Simulation summary

Fe₂Pd₉Cu in P4/mmm, No. 123; r2SCAN; number of 3d electrons per iron atom in filled states 6.3; band center ε_3d − E_F of occupied Fe states -4.04 eV; number of 4d electrons per palladium atom in filled states 9.3; band center ε_4d − E_F of occupied Pd states -2.87 eV; number of 3d electrons per copper atom in filled states 9.8; band center ε_3d − E_F of occupied Cu states -2.12 eV